Simulation summary

With r2SCAN+rVV10, we obtain for a free-standing (110) film of 6 cation layers cut from tetragonal (P42/nmc) ZrO2 (indexed on a 3.6 × 3.6 × 5.2 Å cell, with 2 HCl taken up on each face per 26 Å² cell) (remark: not checked against measurements; it may have no barrier to the lower form; only metastable) a mean cation–anion bond length in cation layer 1 (numbered from the surface, average of the two faces) of 2.211 Å, a mean cation–anion bond length in cation layer 2 (numbered from the surface, average of the two faces) of 2.171 Å and a mean cation–anion bond length in cation layer 3 (numbered from the surface, average of the two faces) of 2.156 Å.
Calculations on the bond scission of adsorbed HN(CH$_3$)$_2$ that gives N(CH$_3$)$_2$* and H* on molybdenum (110) with RPBE//rev-vdW-DF2 (remark: not checked against measurements) yield a reaction energy at infinite separation of the adsorbed species of -0.48 eV.
With RPBE//rev-vdW-DF2, we obtain for cyclo[CH$_2$CH$_2$CH$_2$CH$_2$CH$_2$CH]* → cyclo[CH$_2$CH$_2$CH$_2$CH$_2$CHCH]* + H* on CsCl-type RuSi(110) with mixed Ru/Si termination an activation energy (E$_a$) relative to the adsorbed reactant state of 0.94 eV.
With HSE06 on r2SCAN geometries, we obtain for an O atom (bonded to 1 In, 1 Ga and 2 Zn; 3.99 Å from the defect) at interstitial H (charge -1; as a hydroxyl; nearest metals Zn at 2.7 Å, In at 2.8 Å, Ga at 2.8 Å, In at 3.0 Å and Zn at 3.1 Å) in low-density a-InGaZnO$_4$ model with ρ = 5.24 g·cm⁻³ (remark: such values missed their lab check; a learned potential made the glass; metals trap two of the electrons, and in HSE06 such forms are almost never as stable as charge +1; includes a lasting rearrangement of the glass) an oxygen-17 quadrupolar coupling C_Q of 1.55 MHz.
With RPBE//rev-vdW-DF2, we obtain for adsorbed CCC on Al/Sc-terminated Al$_3$Sc(111) (remark: the same calculation in rev-vdW-DF2 missed its lab check) a formation energy ΔE$_f$ with respect to gaseous CH$_4$ and H$_2$ of 5.90 eV.
Calculations on gaseous As(OEt)3⁺ (doublet, cation of: triethoxyarsine) with ωB97X-D3(BJ) yield a ZPVE of 5.812 eV.
Calculations on the etch step (*O)3Si(OH) + HCl(g) → (*O)2SiCl(OH) + *OH (HCl breaking the Si-O back bond) on amorphous SiO2 with 1.4 free OH per nm² (at the Si that starts bonded to O at 1.62, O at 1.64, O at 1.64 and O at 1.66 Å, whose 1.66 Å bond breaks, 1.45 nm² cell) with rev-vdW-DF2//r2SCAN+rVV10 (remark: not checked against measurements; one patch of a glass that a learned potential made; one site of one small amorphous model; the surface is metastable, as it has a lower form) yield an adsorption energy E$_{ads}$ before reaction (negative = exothermic) of -0.47 eV.
Calculations on the reaction Ru(EtCp)(dmpd) → C14H19Ru* + H* (by C-H scission; Ru(EtCp)(dmpd) = (2,4-dimethylpentadienyl)(ethylcyclopentadienyl)ruthenium) at a full inhibitor layer of aniline (bound by aniline → C6H6N* + ½ H2; 1.9 per nm²), less one molecule per cell, on bare Ru(0001) (1.57 nm² cell, gas at 10 Pa) with transition-state theory on r2SCAN+rVV10 (remark: not checked against measurements; with estimated vibrations) yield a log10(net TOF / s⁻¹) at 150 °C, without competing reactions of 4.2, a log10(net TOF / s⁻¹) at 250 °C, without competing reactions of 4.1 and a log10(net TOF / s⁻¹) at 350 °C, without competing reactions of 4.1.
With harmonic transition-state theory on rev-vdW-DF2, we obtain for SiI$_2$N(CH$_3$)$_2$(ads) → N(CH$_3$)$_2$(ads) + SiI$_2$(ads) on Si-terminated t-WSi$_2$(112) (remark: this method missed its lab check on barriers) a log10 of the forward rate constant in s⁻¹ at 200 °C of 11.6, a log10 of the forward rate constant in s⁻¹ at 300 °C of 11.9 and a log10 of the forward rate constant in s⁻¹ at 400 °C of 12.1.
With RPBE//r2SCAN+rVV10, we obtain for MoOF4 adsorbed on pristine Co(0001) (0.84 nm² cell) (remark: not checked against measurements; the adsorbed molecule has a nearly broken bond) a molecular adsorption energy, E(surface + molecule) − E(surface) − E(molecule) of 0.46 eV.
Calculations on the gas-phase dissociation TeCl(OEt) → TeCl + OEt with ωB97M-V//ωB97X-D3(BJ) (remark: not checked against measurements; a structure keeps a stray imaginary mode) yield a bond strength (BDE, 0 K) of 2.14 eV.
With r2SCAN + Landauer transport, we obtain for Cl at the Σ11 (113)[1-10] symmetric tilt grain boundary in fcc Cu (substituting for Cu, 3.14 solute atoms per nm²) (remark: this method missed its lab check on pure metals' clean boundaries; may not be converged) a RA_doped − RA_clean of 0.45 fΩ m², a RA of 0.515 fΩ m², a 1 − T̄ (T̄ = mean electron transmission probability) of 36.9 % and a G/A (Landauer) of 0.7153 ×10¹⁵ S/m².
With r2SCAN meta-GGA, we obtain for a Zn atom (bonded to 4 O; 2.60 Å from the defect) at interstitial H (charge +1; as a hydroxyl; nearest metals Ga at 2.3 Å, Zn at 2.4 Å, Zn at 2.5 Å, Zn at 2.6 Å and In at 3.1 Å) in In-Ga-Zn oxide (amorphous, 1:1:2 metal atomic ratio) (remark: such values missed their lab check; a learned potential made the glass) an electric quadrupole interaction constant C_Q(⁶⁷Zn) of 30.5 MHz and an electric-field-gradient (EFG) asymmetry η of 0.88.
Calculations on the gas-phase oxidative addition CoCp(CO) + HI → CoHCpI(CO) with r2SCAN-D4//ωB97X-D3(BJ) (remark: the same calculation in ωB97M-V missed its lab check on transition metals' reaction enthalpies) yield a 298 K reaction enthalpy of -136.5 kJ/mol.
With r2SCAN+rVV10, we obtain for the reaction Si-Si + H2O → Si-OH + H-Si of one molecule with one Si-Si bond in silicon-rich amorphous SiN:H network in which H makes up 13% of the atoms (Si$_{52}$N$_{56}$H$_{16}$ cell) (at one 2.26 Å bond picked for a low transition state, with the attacked Si bonded to 3 N and 1 Si, and the leaving Si to 3 N and 1 Si at angles of 96°, 109° and 122° to the bond, in the product) (remark: the glass is a bond-switching model) a q$_{Bader}$(attacked Si) of 3.10 e, a Bader charge on the leaving Si atom of 3.03 e, a Bader charge on the O atom of the molecule of -1.44 e and a Bader charge of the transferred hydrogen of -0.72 e.
Calculations on the nearest metal to an H on metal at interstitial H (charge -1) in amorphous gallium-zinc oxide (5:1 Ga:Zn) with LAK ΔSCF on r2SCAN geometries (remark: not checked against measurements; a learned potential made the glass; some sites include a lasting rearrangement of the glass; most sites probably have a lower form) yield a 1-standard-deviation spread of the Ga 2p XPS chemical shift over the 7 sites at which that atom is gallium of 0.26 eV.
Calculations on NbNiGe [Pnma] (r2SCAN structure, axes b < a < c) with r2SCAN+SOC yield a Sharvin conductance per unit area through the (111) plane of 0.356 ×10¹⁵ S/m².
With r2SCAN meta-GGA, we obtain for the single-layer Shockley stacking fault, (3,1) in Zhdanov's notation, in the (0001) plane of carborundum [P6$_3$mc] (4H polytype, Zhdanov numbers counted towards the Si face, with 2×10²⁰ free holes per cm³) an expansion normal to the fault plane of 0.001 Å.
With rev-vdW-DF2, we obtain for the band of the As-H stretch of AsH bonded to Al and C (one mode per cell) at the reacting site after the step AsH2C(CH3)3(g) → AsHC(CH3)3* + H* (at two bonded surface atoms (bare Al and bare As)) on clean AlAs(110) (1.4 nm² cell) (remark: not checked against measurements; the product may have lower forms) an integrated IR absorption intensity per cell, polarised along the surface normal of 2.5 km/mol.
With PBE0-D3(BJ)//ωB97M-V, we obtain for the gas-phase reaction SeHCl → Se + HCl (remark: not checked against measurements; the products need a change of spin) an enthalpy of activation at 298 K (one step) of 195.8 kJ/mol.
With r2SCAN + dilute-defect thermodynamics, we obtain for interstitial La in lanthanum disilicide [I4$_1$/amd] (in an open site, not as a dumbbell, lowest such form found) (remark: not checked against measurements) an effective formation energy at 300 °C in the stoichiometric crystal of 7.99 eV, an E$_f$^eff (300 °C, 0.2 at.% excess La) of 6.48 eV and an E$_f$^eff (300 °C, 0.2 at.% excess Si) of 8.75 eV.
With HSE06 + transition-state theory with a kT/h prefactor, we obtain for ordinary Hf–O bond in the vicinity of the interface of amorphous HfO$_2$ on amorphous In$_2$O$_3$ (1.5 Å into the amorphous HfO2 from interface 2, total charge 0, reaction: among the atoms of Hf-O + H2, a step that breaks In-O, In-O, In-O, In-O, In-O, O-Hf and H-H and forms In-O, In-O, In-O, In-O, In-O, In-O, In-O, O-H and O-H) (remark: one path at one site in one model; a more direct path may be much lower; an end point may not be fully relaxed; may include a change elsewhere in the stack; more than one step, with one saddle converged; not checked against measurements) a log10(k$_f$/s⁻¹) with zero-point energy correction at 125 °C of 0.1 and a log10(k$_f$/s⁻¹) with zero-point energy correction at 400 °C of 5.6.
With transition-state theory on r2SCAN+rVV10, we obtain for the reaction SnCl2(g) + H* → SnHCl2* (insertion in a surface bond) at a surface Ge atom next to Si on H-covered Si(001)-2×1 (2.36 nm² cell) (remark: not checked against measurements) a log10(k/s⁻¹) from the adsorbed state at 800 °C of 6.1 and a log10(k/s⁻¹) from the adsorbed state at 1000 °C of 7.2.
With r2SCAN+rVV10, we obtain for a free-standing (011) film of 8 cation layers cut from monoclinic (P21/c) HfO2 (at -3% biaxial strain, bare) (remark: this method missed its lab check) a Δd_1,2/d$_{bulk}$ (cation layers counted from the surface, average of both surfaces) of -7.4 %, a Δd_2,3/d$_{bulk}$ (cation layers counted from the surface, average of both surfaces) of 0.3 %, a Δd_3,4/d$_{bulk}$ (cation layers counted from the surface, average of both surfaces) of 1.1 % and a Δd_4,5/d$_{bulk}$ (cation layers counted from the surface, average of both surfaces) of -0.1 %.